amorphous multicomponent oxide with In, Ga and Zn cations in a mole ratio of 3:2:1, O atom (bonded to 3 In and 1 Zn; 3.31 Å from the defect) at interstitial H (charge -1; as H on metal; nearest metals In at 1.9 Å, In at 2.2 Å, In at 2.7 Å, In at 2.8 Å and Ga at 2.9 Å)
functional: LAK on r²SCAN geometries
remark: such values missed their lab check; a learned potential made the glass; usually not the lowest form at this charge
quadrupole coupling C_Q of ¹⁷O: -1.82 MHz

amorphous In-Ga-Zn oxide (In:Ga:Zn = 2:1:3), O atom (bonded to 1 Ga and 2 Zn; 2.86 Å from the defect) at an O vacancy (charge +2; the missing O was bonded to 1 Ga and 3 Zn; nearest metals Zn at 2.3 Å, Zn at 2.4 Å, Zn at 2.6 Å, Ga at 3.0 Å and Zn at 3.4 Å)
functional: HSE06 on r²SCAN geometries
remark: such values missed their lab check; a learned potential made the glass
quadrupole coupling C_Q of ¹⁷O: 3.73 MHz